Calculated properties

| crystal | space group | functional | absorption of a small sphere in water (400 to 700 nm) [μm²/μm³] | absorption of a small sphere in water (700 to 1350 nm) [μm²/μm³] |
|---|---|---|---|---|
| YPtP | P63/mmc | DFT (r2SCAN) | 18 | 8.6 |
| Mg₂Ge | Pnma, No. 62 | DFT (r2SCAN) | 6.7 | 1.4 |
| Co₂LaBP | I4mm, No. 107 | DFT (r2SCAN) | 17 | 5.2 |
| Fe7Ge | I4/mmm | DFT (r2SCAN) | 16 | 4.6 |
| IrSc₃O | R3̄c, No. 167 | DFT (r2SCAN) | 15 | 9.1 |
| RhMg₅ | C2/m, No. 12 | DFT (r2SCAN) | 13 | 4.7 |
| Zn₄CuY₅ | P4/mmm, No. 123 | DFT (r2SCAN) | 17 | 7.8 |
| TaFe₂Ge | Fm3̄m, No. 225 | DFT (r2SCAN) | 8.2 | 4.3 |